Computed values

In experiments on CuZr2 (I4/mmm), a = 3.227, c = 11.206 Å (C11b). When CuZr₂ (I4/mmm, no. 139) is calculated with DFT-r2SCAN (remark: the lattice has imaginary phonons at 295 K in one or more functionals), the lattice constant a is 3.219 Å and the lattice constant c is 11.192 Å. When Zn_Al near the a-Al₂O₃/a-InGaZn₄O₇ interface (0.4 Å into the amorphous InGaZn4O7 from interface 1, at a site bonded to 5 O, Fermi level at the VBM of amorphous InGaZn4O7, against hcp Zn and fcc Al) is calculated with DFT-r2SCAN (remark: one site in one model; not checked against measurements), the formation energy (charge 0) is 5.43 eV and the formation energy (charge -1) is 5.49 eV. We ran ωB97M-V//ωB97X-D3(BJ) on the gas-phase dissociation OsMe3⁺ → OsMe2⁺ + CH3 (remark: not checked against measurements) and found that its dissociation energy at 0 K is 2.94 eV. When the Mg(NH₂)⁺ + NH₂ dissociation channel of isolated Mg(NH₂)₂⁺ is calculated with ωB97M-V//ωB97X-D3(BJ) (remark: not checked against measurements), the dissociation energy at 0 K is 2.11 eV. We ran HSE06 on r2SCAN+rVV10 geometries on layered hexagonal (held flat) AlN with Sc on 41.7% of the cation sites (clamped to the wurtzite phase's (0001) plane at -3% biaxial strain, one quasi-random Al28Sc20N48 cell) (remark: not checked against measurements) and found that its energy relative to the wurtzite film is 394.8 meV per formula unit. We ran DFT-PBEsol on Ge₄Ni₄Sc₃ (Immm, no. 71) (r2SCAN structure, axes a < b < c) and found that its product ρλ of resistivity and mean free path (constant mean free path, along a) is 16.2 ×10⁻¹⁶ Ω m², its product ρλ of resistivity and mean free path (constant mean free path, along b) is 31.6 ×10⁻¹⁶ Ω m², its product ρλ of resistivity and mean free path (constant mean free path, along c) is 21.3 ×10⁻¹⁶ Ω m² and its product ρλ of resistivity and mean free path (constant mean free path, from the conductivity's mean over directions) is 21.4 ×10⁻¹⁶ Ω m². When the K + Rb system (two neutral atoms in free space) (lowest electronic state found, head-on collision, by centre-of-mass energy) is calculated with scalar-relativistic MP2 (remark: not checked against measurements), the distance of closest approach (at 1000 eV) is 0.546 Å. When the reaction Ru(dmbd)(CO)3 → Ru(dmbd)(CO)2* + CO* (Ru(dmbd)(CO)3 = tricarbonyl(2,3-dimethylbutadiene)ruthenium) at a full inhibitor layer of acetylacetone (enol) (bound by Hacac → C5H7O2* + ½ H2; 2.5 per nm²) on clean ruthenium (0001) surface (1.57 nm² cell, gas at 10 Pa) is calculated with transition-state theory on r2SCAN+rVV10 (remark: not checked against measurements; from a constrained structure, not a true saddle; the inhibitors move aside, over an unknown barrier; the top may be a constrained point on the way into the layer; with estimated vibrations), the log10 of the prefactor of the reaction from the adsorbed state in s⁻¹ (250 °C) is 12.1 and the log10 of the rate constant of the reaction from the adsorbed state in s⁻¹ (250 °C) is -5.3. We ran ωB97X-D3(BJ) on gaseous MoO2(N(CH3)2)F and found that its dipole moment is 4.81 D. When splitting of chemisorbed Al(CH₃)ClF into adsorbed Al(CH₃)Cl and a fluorine adatom on Al-terminated RuAl(100) is calculated with rev-vdW-DF2 (remark: this method missed its lab check), the activation barrier from the adsorbed reactant is 1.00 eV and the energy of the transition state relative to the gas-phase reactant is -1.32 eV. We ran DFT-HSE06 on substitutional Os on the Ga site in indium gallium zinc oxide (P2/m, no. 10) (Ga and Zn ordered in rows, charge +3, spin 1, about Cs symmetry, nucleus: O with 1 Os at 1.76 Å and 2 Zn at 2.15 Å, 1.76 Å from the atom with the most spin) and found that its net p spin on the atom (in its PAW sphere) is 0.114 electrons. When an O atom (bonded to 1 In, 1 Ga and 1 Zn; 3.95 Å from the defect) at an O vacancy (charge 0; the missing O was bonded to 1 Ga and 2 Zn; nearest metals Zn at 1.6 Å, Ga at 1.6 Å, Zn at 2.2 Å, Zn at 2.6 Å and Ga at 3.3 Å) in amorphous mixed oxide of indium, gallium and zinc in the atomic proportions 1:3:6 is calculated with DFT-r2SCAN (remark: not checked against measurements; a learned potential made the glass; with the core hole its sign may differ), the initial-state O 1s binding-energy shift (relative to its element's mean in the defect-free film) is -0.36 eV and the initial-state O 1s binding-energy shift (relative to the same atom without the defect) is -0.02 eV. We ran HSE06 on r2SCAN geometries on a Ga atom (bonded to 4 O; 3.79 Å from the defect) at an O vacancy (charge +2; the missing O was bonded to 3 In and 1 Ga; nearest metals In at 2.2 Å, Ga at 2.3 Å, In at 2.5 Å, In at 2.6 Å and Ga at 3.8 Å) in non-crystalline In-Ga oxide of metal composition In:Ga = 1:1 (remark: such values missed their lab check; a learned potential made the glass) and found that its quadrupole coupling C_Q of ⁷¹Ga is -25.0 MHz. When a Zn atom (bonded to 4 O; 3.76 Å from the defect) at interstitial H (charge +1; as a hydroxyl; nearest metals Ga at 2.4 Å, In at 2.7 Å, Ga at 2.8 Å, In at 2.8 Å and In at 2.8 Å) in amorphous mixed oxide of indium, gallium and zinc in the atomic proportions 4:2:3 is calculated with DFT-r2SCAN (remark: such values missed their lab check; a learned potential made the glass), the quadrupole coupling C_Q of ⁶⁷Zn is -22.1 MHz and the field-gradient asymmetry η is 0.76. We ran PBE0-D3(BJ)//ωB97X-D3(BJ) on Cl⁻ loss from gaseous ZrCl₄(py) upon electron attachment to leave ZrCl₃(py) (py: pyridine) (remark: not checked against measurements) and found that its thermochemical threshold energy at 0 K is 1.03 eV. We ran r2SCAN ΔSCF on a Zn atom (with a share of the trapped electrons; neighbours O at 1.95, 2.03 and 2.03 Å; nearest metal Zn at 2.40 Å; 1.72 Å from the defect) at an O vacancy (charge 0; the missing O was bonded to 1 In, 1 Ga and 2 Zn; nearest metals Zn at 1.6 Å, Zn at 1.7 Å, In at 2.1 Å, Ga at 2.9 Å and Ga at 3.7 Å) in amorphous mixed oxide of indium, gallium and zinc in the atomic proportions 1:1:2 (remark: not checked against measurements; a learned potential made the glass; includes a lasting rearrangement of the glass) and found that its core-level Zn 2p binding-energy shift (relative to its element's mean in the defect-free film) is -0.40 eV. We ran ωB97M-V//ωB97X-D3(BJ) on the gas-phase dissociation PMe2(NEt2) → PMe(NEt2) + CH3 (remark: not checked against measurements) and found that its bond dissociation energy at 0 K is 2.97 eV. We ran HSE06-D3(BJ)//r2SCAN+rVV10 on the reaction O-H* + O-GaMe2* → (O)2GaMe* + CH4 (later ligand exchange; following O-H* + GaMe3 → O-GaMe2* + CH4; the grafted Ga is bonded to one O and one OH of the surface) on hydroxylated wurtzite ZnO(0001) surface with a bridging OH density of 5.6 nm⁻² (1.08 nm² cell) (remark: not checked against measurements; may be largely strain; the polar slab has an unscreened field) and found that its reaction energy (to the separated products) is 0.50 eV, its reaction energy (to the adsorbed products, before desorption) is 0.18 eV and its desorption energy of the gaseous product is 0.33 eV. When the gas-phase dissociative electron attachment e⁻ + CH2NHMe → CH2=NH + CH3⁻ (parent molecule: methylaminomethyl radical) is calculated with B2GP-PLYP-D3(BJ)//ωB97X-D3(BJ) (remark: not checked against measurements), the thermochemical threshold energy at 0 K is 0.87 eV. We ran optB88-vdW//rev-vdW-DF2 on the conversion of surface-bound SiHN(C(CH₃)(NCH(CH₃)₂))(CH(CH₃)₂) to surface-bound SiN(C(CH₃)(NCH(CH₃)₂))(CH(CH₃)₂) plus one hydrogen adatom on the cobalt/silicon-terminated (110) face of CoSi₂ (remark: not checked against measurements) and found that its reaction energy (each species adsorbed separately) is -0.41 eV. When the Ti + V system (two neutral atoms in free space) (lowest electronic state found, spin-unrestricted) is calculated with scalar-relativistic r2SCAN, the expectation value of S² (1.1 Å apart) is 0.75, the expectation value of S² (1.2 Å apart) is 0.75, the expectation value of S² (1.3 Å apart) is 0.75, the expectation value of S² (1.4 Å apart) is 1.76, the expectation value of S² (1.5 Å apart) is 3.76 and the expectation value of S² (1.6 Å apart) is 3.77. When gaseous LaCp3 (name: tris(cyclopentadienyl)lanthanum) is calculated with ωB97M-V//ωB97X-D3(BJ) (remark: not checked against measurements; far from the other functionals), the vertical ionization energy is 7.68 eV. We ran r2SCAN ΔSCF on HSE06 geometries on a C atom (bonded to 1 C at 1.73 Å and 4 Si at 1.88 to 1.92 Å; 2.7 Å from the defect's centre; 1.4 Å into the 4H-SiC from the interface at the Si face (0001) of 4H-SiC) at interstitial H (charge +1; 0.6 Å into the amorphous SiO2 from the interface at the Si face (0001) of 4H-SiC) in a stack of SiO₂ on the {0001} faces of 4H-SiC (remark: atoms' shifts narrowly missed their lab check; one small model of the interface) and found that its core-level C 1s binding-energy shift (relative to the mean line inside the 4H-SiC without the defect) is 1.53 eV. We ran CCSD(T)//ωB97X-D3(BJ) on the gas-phase dissociative electron attachment e⁻ + RhCp(CO) → Rh(CO) + Cp⁻ (remark: not checked against measurements; some of this molecule's thresholds have a large triples correction; a ground state's spin is unsure) and found that its thermochemical threshold energy at 0 K is 1.41 eV. We ran transition-state theory on r2SCAN+rVV10 on the reaction O-[C4H12NSi]* + MoOF4 → O-MoOF3* + [C4H12NSi]F at a full inhibitor layer of bis(dimethylamino)dimethylsilane (bound by SiMe2(NMe2)2 + H* → SiC4H12N* + C2H7N; 2.1 per nm²) on amorphous SiO2 with 4.1 OH per nm² (1.45 nm² cell, gas at 10 Pa) (remark: not checked against measurements; one patch of a glass that a learned potential made; the slab has a lower form; with estimated vibrations) and found that its log10 of the net rate per site in s⁻¹, ignoring competing reactions (250 °C) is -9.9, its log10 of the net rate per site in s⁻¹, ignoring competing reactions (400 °C) is -7.9 and its log10 of the net rate per site in s⁻¹, ignoring competing reactions (550 °C) is -6.6. We ran r2SCAN + spin-orbit coupling + a Boltzmann size-effect model on NbPd₂ (Immm, no. 71) (averaged over orientations, single crystal with fully diffuse surfaces) (remark: not checked against measurements; its bulk resistivity comes from a calculation that missed its lab check) and found that its thin-film resistivity at 295 K (5 nm thick) is 24.4 μΩ cm, its thin-film resistivity at 295 K (10 nm thick) is 19.2 μΩ cm, its thin-film resistivity at 295 K (20 nm thick) is 16.5 μΩ cm and its thin-film resistivity at 295 K (50 nm thick) is 14.9 μΩ cm. We ran a collision-limit estimate on PBE0-D3(BJ) with Lindemann falloff on the gas-phase reaction CuI → Cu + I (remark: not checked against measurements) and found that its log10 of an upper bound on the rate constant in s⁻¹ (300 °C, in 100 Pa of N2) is -17.2. We ran rev-vdW-DF2 on the SiI/TiSi₂(021) adsorption system (C49 phase, Si outermost layer, axes ordered a < c < b) and found that its shortest bond from adsorbate Si to surface Si is 2.52 Å, its shortest bond from adsorbate Si to surface Ti is 2.68 Å and its Si-I bond length within the adsorbate is 2.49 Å. We ran HSE06-D3(BJ)//r2SCAN+rVV10 on the etch reaction HfF4(s) + HCl(g) → HfF3Cl(g) + HF(g) of bulk crystalline HfF₄ (C2/c) (remark: only r2SCAN+rVV10 has a lab check's verdict) and found that its overall reaction energy per atom removed is 2.50 eV. We ran ωB97M-V/SMD//B3LYP-D4 on aqueous-phase scission of the germanium–silicon bond in Ge(SiH₃)₃-SiH₃ (a molecular model for SiGe) by HF (3 further explicit waters, etchant at 1 mol/L, direct path with no adduct) (remark: this method missed its lab check; the change with temperature is unreliable; ωB97M-V's barriers for Ge and SiGe are far above those from measured etch rates) and found that its Gibbs energy barrier at 80 °C (largest rise from the reactants or any minimum reached first) is 212.1 kJ/mol and its log10 of the Eyring rate per bond in s⁻¹ (80 °C, 1 mol/L of etchant) is -18.5. When an F atom (bonded to Xe, and to Al of the surface) of intact adsorbed XeF2 on bare alpha-Al₂O₃ (0001) (coverage 0.73 per nm²) is calculated with r2SCAN on r2SCAN+rVV10 geometries (remark: at best metastable, as a reacted form is lower), the Bader charge of F (ground state) is -0.75 e. When an N vacancy near the interface of a Si₃N₄ layer on the polar faces of GaN (3.9 Å into the GaN from interface 1, the Ga face, (0001), of GaN against Si3N4, at a site bonded to 4 Ga) is calculated with TASK (remark: one site in one model; a metastable level in HSE06; the same calculation in HSE06 missed its lab check), the transition level above valence band of GaN (+3/+2) is 0.04 eV.